DFT results

## Sc3CoC4(100) slab in Immm, orthorhombic, 8.4 Å film
PET-OMat-S (machine-learned potential) results
surface formation energy: 1.71 J/m^2

## cubic Laves phase HfFe2, Mo on the Fe site, 1 in 16
rev-vdW-DF2 results
density of states within about 0.4 eV of the Fermi energy: 0.920 states/eV per atom
spin polarisation of the electronic states near the Fermi level: -8.74 %
total spin moment m_s of the cell: 23.17 Bohr magnetons
maximum local spin moment: 1.891 Bohr magnetons

## KLaTi2O6(100) slab in I-42m, tetragonal, 10.9 Å film
HSE03 results
E_vac − E_CBM: 3.35 eV

## LiAlF4 in P-43m
SevenNet-0 (machine-learned potential) results
E_f: -3.22 eV per atom